First-principles data

formula  symmetry  system  functional  result
Ba4Ir2CuAu  Pm  -  r2SCAN  density of states within about 0.4 eV of the Fermi energy 0.649 states/eV per atom; mixing energy relative to Ba2IrCu and Ba2IrAu in the R3m structure -0.785 meV per atom
Sr3Pd4Sb4  #71  Sr(i)^×, supercell of 33 atoms  r2SCAN  density of states within about 0.4 eV of the Fermi energy 0.414 states/eV per atom
SrRuCoAs2  #119  V(Sr)^×, supercell of 25 atoms  PBEsol  density of states within about 0.4 eV of the Fermi energy 0.425 states/eV per atom
Ti2RhPdGa2  #187  V(Ga)^× (next to 3 Pd, 2 Rh and 6 Ti), supercell of 36 atoms  r2SCAN  density of states within about 0.4 eV of the Fermi energy 0.583 states/eV per atom
β-Ti3Au  -  Zr(Au), dopant: Zr, 25%  WC  density of states within about 0.4 eV of the Fermi energy 1.328 states/eV per atom
Nb2In  #139  -  r2SCAN  density of states within about 0.4 eV of the Fermi energy 0.807 states/eV per atom
Cu14ZnIn  #123  -  r2SCAN-L  density of states within about 0.4 eV of the Fermi energy 0.295 states/eV per atom
L12 Ni3Fe  Pm-3m  Au substituting for Ni, 1 in 24  r2SCAN  density of states within about 0.4 eV of the Fermi energy 0.636 states/eV per atom; spin polarization ratio near the Fermi energy -58.14 %; total spin magnetic moment of the cell 41.65 μB; highest spin magnetic moment among all atomic sites 3.234 μB
WMoIrRh  #47  -  HSE06  density of states within about 0.4 eV of the Fermi energy 0.385 states/eV per atom
Ru3NiAl4  #139  Pt(Ni), 1 out of 4  HSE06  density of states within about 0.4 eV of the Fermi energy 0.292 states/eV per atom
Nb2ReS8Ta  Imm2  neutral Re-on-S antisite defect (site 2 of 4), 24-atom host supercell  HSE06  density of states within about 0.4 eV of the Fermi energy 0.207 states/eV per atom
BaIrNiSi2  #119  Co(Ni), 1 out of 5  HSE06  density of states within about 0.4 eV of the Fermi energy 0.329 states/eV per atom